Computed values

K<sub>2</sub>NiZr<sub>2</sub>F<sub>12</sub>·6H<sub>2</sub>O (space group No. 14), (001) facet, outermost layer H, subsurface 2 F
functional: r2SCAN+U
H surface-atom displacement along the outward normal, referenced to the slab center: -0.49 Å

ordered Hf<sub>0.5</sub>Zr<sub>0.5</sub>O<sub>2</sub> (space group No. 4)
functional: r²SCAN
theoretical minimum direct energy gap: 4.71 eV
theoretical E<sub>g</sub> (with SOC): 4.56 eV

MnPt<sub>8</sub> (space group No. 139), (301) facet, outermost layer MnPt<sub>8</sub>, subsurface MnPt<sub>8</sub>
functional: r²SCAN
work function Φ: 5.5 eV

Nb<sub>5</sub>N<sub>6</sub> (space group No. 193), (10-10) facet, outermost layer half a layer of NbN<sub>2</sub>, subsurface Nb<sub>2</sub>N<sub>2</sub>
functional: r²SCAN
N surface-atom displacement along the outward normal, referenced to the slab center: -0.07 Å
Nb surface-atom displacement along the outward normal, referenced to the slab center: -0.15 Å